First-principles data

## BaMg2S3 (barium magnesium sulfide) [Immm]
DD-RSH-CAM results
theoretical band gap: 3.46 eV

## Sr2LaTaO6 (strontium lanthanum tantalum oxide) [R-3]
B3LYP results
theoretical band gap: 5.51 eV

## ordered GeS0.2Se0.6Te0.2 [R3m], +1% biaxial strain in the (0001) plane
v2-sregTM results
theoretical band gap: 0.42 eV

## Rb2TeBr3Cl3 [Cm]
hybrid DFT (HSE06) results
theoretical band gap: 2.81 eV

## Sc2ZrN2 [R-3m]
vdW-DF3-opt2 results
theoretical band gap: 0.00 eV

## AlSeH [P1]
HSE06+D3(BJ) results
theoretical band gap: 2.55 eV

## Cs4Cu4Te3Se [Cm], -3% uniaxial strain along [100]
hybrid DFT (HSE06) results
theoretical band gap: 2.52 eV

## magnesite (magnesium carbonate), +1.5% biaxial strain in the (0001) plane
DFT-LDA results
theoretical band gap: 5.07 eV

## InGa5Te3Se3 [Cm], +2% uniaxial strain along [010]
r²SCAN+D3(BJ)+SOC results
theoretical band gap: 1.13 eV

## YNbN2 (yttrium niobium nitride) [P63/mmc], +1.5% biaxial strain in the (0001) plane
hybrid DFT (HSE06) results
theoretical band gap: 0.50 eV

## 3R-cuprous aluminate
PBE0 results
theoretical band gap: 4.24 eV

## Cs2Li2HfSe4 (cesium lithium hafnium selenide) [C222]
GW (G0W0 from PBE) results
theoretical band gap: 4.15 eV

## InSbGeSe4 [R3m]
rVV10 results
theoretical band gap: 0.54 eV

## ordered Ga0.5Al0.5N [Pmm2]
DFT (r2SCAN) results
theoretical band gap: 3.06 eV

## ordered AuMg0.5Zn0.5As [P-4m2]
hybrid DFT (HSE06) results
theoretical band gap: 0.00 eV

## InGaSe2Te [Cm], -0.75% biaxial strain in the (001) plane
r²SCAN+D3(BJ) results
theoretical band gap: 0.00 eV